Calculated properties

CaBeSi (P63/mmc, no. 194) by DFT-r2SCAN => ρ 2.25 g/cm3, energy relative to competing phases 17 meV per atom, E_coh 3.91 eV atom⁻¹, N(EF) 0.21 per eV per atom
ZrNi2ZnSb2 (R3m) by DFT-r2SCAN => magnetic moment 0.00 μ_B/atom